Calculated properties

Task: estimate the DFT (r2SCAN) result for a (001) film of Au4Cu2Zn3 (about 12 Å thick (on the ordered crystal's own axes)).
Answer: density of states within about 0.2 eV of the Fermi level 0.251 states/eV per atom

Q: What does r2SCAN+SOC give for the (001) surface of Ta9Nb2 in C2/m (10.9 Å film)?
A: The density of states within about 0.2 eV of the Fermi level is 1.308 states/eV per atom.